Calculated properties

Compound & Symmetry & System & Method & Remark & Result \\
\hline
Mn3Sn(0001) surface & P63/mmc, #194 & 8.5 Å film & GGA-PBE & - & magnetic moment per atom 1.62 Bohr magnetons per atom \\
CoRu & R-3m & (11-20) surface, 7.7 Å film & LDA & - & magnetic moment per atom 0.55 Bohr magnetons per atom \\
Ta2W2GeSi7 & Imm2 & neutral Si vacancy (site 3 of 7), 24-atom cell, from the pure elements & LDA & doubtful: it includes the strain energy of another functional's geometry & energy of formation 3.14 eV \\
Cd5HgS6 & P3m1, #156 & neutral antisite mercury on the cadmium sublattice (site 4 of 5), 36-atom cell & r²SCAN & - & mean outward NN displacement Δr around the defect 0.021 Å; greatest distance moved by any host atom 0.029 Å \\